Computed values

## AgCu₃Mg₄Ba₄ (I4mm)
PET-MAD-S 1.6 (machine-learned potential) results
ΘD (elastic): 183.7 K

## Ga₂Al₂PBi₃ (Amm2)
PBEsol results
ΘD (elastic): 206.7 K

## TaCoIr2 (I-4m2)
PBEsol results
ΘD (elastic): 406.9 K

## In3AlAs2Sb2 (Pmm2)
PET-OMAD-S (machine-learned potential) results
ΘD (elastic): 221.5 K

## Mg2Cd4SeTe5 (P3m1)
GAM results
ΘD (elastic): 170.1 K

## ordered In₀.₅Al₀.₅P₀.₅As₀.₅ (P3m1)
r²SCAN results
ΘD (elastic): 343.5 K

## Ag₂CaTe₂ (P3̄m1)
LDA results
ΘD (elastic): 174.8 K

## Ca₂SrBa₃F₆ (C2/m)
SevenNet-l3i5 (machine-learned potential) results
remark: doubtful: it relaxed to a cell whose proportions differ from the given one's by over 8%
ΘD (elastic): 190.3 K